DFT results

Formula; Symmetry; System; Method; Remark; Result
cubic BAs; F4̄3m, no. 216; point defect Sb_B, in its lowest form at each charge; r2SCAN meta-GGA; not checked against measurements; "charge-state transition level (+1/+2) referenced to the VBM 0.61 eV; pressure coefficient of ε(+2/+1) − EV -1 meV/GPa; d(EC − ET)/dp, +2/+1 level -6 meV/GPa"
O vacancy with 2 N in place of 2 O beside it near the interface of orthorhombic Hf0.5Zr0.5O2(100) on amorphous SiO2; -; 0.3 Å into the orthorhombic Hf0.5Zr0.5O2 from interface 1; HSE06 hybrid DFT; "one site in one model; the defect moves or rebonds away from this site; includes a wider rearrangement of the stack; not checked against measurements"; passivation reaction energy (negative if exothermic) exchanging atoms with N2 molecules and O2 molecules (Fermi level at mid-gap of orthorhombic Hf0.5Zr0.5O2) 5.98 eV
4H-SiC; P6₃mc, no. 186; B_Si-Cᵢ complex, in its lowest form at each charge; DD-r2SCAN; not checked against measurements; "V_rel (q = 0) 2.9 Å³; strain derivative of the formation energy in charge state 0 under tensile biaxial strain in the (001) plane -89 meV/%; strain derivative of the defect formation energy for uniaxial stress along [100] (tensile strain positive), charge state 0, minimum over defect orientations -100 meV/%; dE_f/dε for uniaxial stress ∥ [100] (ε > 0 in tension, q = 0, max. over orientations) 94 meV/%"
amorphous In-Ga-Zn-O (In:Ga:Zn = 2:1:3); -; "O atom (bonded to 2 In and 2 Zn; 2.83 Å from the defect) at an O vacancy (charge +2; the missing O was bonded to 2 In and 1 Zn; nearest metals Zn at 2.3 Å, In at 2.3 Å, In at 2.8 Å, In at 3.1 Å and In at 3.2 Å)"; r2SCAN meta-GGA; "not checked against measurements; a learned potential made the glass; without the cell's charged background, about 0.2 eV higher per unit of positive charge; with the core hole its sign may differ"; "initial-state O 1s core-level shift (CLS) from the mean O binding energy in the defect-free film -0.14 eV; initial-state O 1s core-level binding energy shift relative to the same atom in the defect-free structure -0.02 eV"
the reaction CH3OH* → CH3O* + H* on Mo(321) precovered with 6.3 Br per nm²; -; 1.11 nm² cell; r2SCAN+rVV10//rev-vdW-DF2; the same calculation in rev-vdW-DF2 missed its lab check on clean surfaces' barriers; "activation energy from the adsorbed reactant 0.36 eV; ETS − E(separately adsorbed products) 1.83 eV; transition-state destabilization relative to the clean surface, both energies referenced to the gas (positive = less stable) 0.25 eV"
adsorbate-free AlSb(110); -; "reaction Ga(CH3)3(g) → Ga(CH3)2* + CH3* (dissociative adsorption; Ga(CH3)2 goes to the Sb atom and CH3 to the Al atom) at two bonded surface atoms (bare Al and bare Sb), 1.61 nm² cell"; r2SCAN+rVV10; not checked against measurements; overall reaction energy, from the separated reactants to the product -1.52 eV
substitutional Cl at the O site in amorphous InGaZnO₄ quenched at 270 K/ps; -; mean over sites; HSE06 (relaxed in HSE06) + transition-state theory with r2SCAN prefactors; "a learned potential made the glass; not checked against measurements; a lower hop is often missed; one hop doesn't show how mobile it is"; "log₁₀ of the minimum-barrier Cl site-to-site hop rate (per s), charge +1, at 100 °C -11.2; log₁₀ of the minimum-barrier Cl site-to-site hop rate (per s), charge +1, at 250 °C -4.2; log₁₀ of the minimum-barrier Cl site-to-site hop rate (per s), charge +1, at 400 °C -0.3"
gas-phase reaction Mo(CO)5(NMe3) → Mo(CO)4(NMe3) + CO; -; -; a collision-limit estimate on ωB97M(2)//PBE0-D3(BJ); not checked against measurements; maximum possible log10 k∞ at 200 °C, k∞ in s⁻¹ 1.7